Computed values

According to r2SCAN+rVV10, an inhibitor layer of aniline (bound by aniline → C6H6N* + H*, opening a bond of the surface) on dried amorphous SiO2, with strained, exposed Si and 1.4 free OH per nm² (1.45 nm² cell) (remark: this method missed its lab check on layers' densities and losses; one more molecule would fit; one patch of a glass that a learned potential made; sensitive to the site; the slab has a lower form) has a reaction energy per molecule for raising the grafting density from 0.7 to 1.4 nm⁻² of -1.76 eV and a reaction energy per molecule for raising the grafting density from 1.4 to 2.1 nm⁻² of -1.06 eV.

At the BEEF-vdW on rev-vdW-DF2 geometries level, an ordered monolayer of the sulfonic acid C10H5F17O3S (R-SO3H → RSO3* + H*, R = 1H,1H,2H,2H-perfluorodecyl, H* on a surface anion) on bare α-Al2O3(0001) (remark: not checked against measurements; a small difference, which magnifies errors) shows a ΔE per added molecule (2.56 → 3.41 molecules/nm², ΔE < 0 favorable) of -3.1 eV.